Simulation summary

At the r²SCAN+rVV10 level, melt-quenched amorphous Ga0.21Te0.79 (remark: a learned potential made the glass) shows a density d of 5.51 g/cc.
According to r²SCAN, a-Co0.67Fe0.05Si0.12B0.16 (remark: a learned potential made the glass) has an isochoric specific heat capacity from harmonic phonons at 100 K of 0.228 J/g·K, an isochoric specific heat capacity from harmonic phonons at 150 K of 0.328 J/g·K, an isochoric specific heat capacity from harmonic phonons at 200 K of 0.389 J/g·K, an isochoric specific heat capacity from harmonic phonons at 250 K of 0.428 J/g·K, an isochoric specific heat capacity from harmonic phonons at 300 K of 0.453 J/g·K and an isochoric specific heat capacity from harmonic phonons at 400 K of 0.482 J/g·K.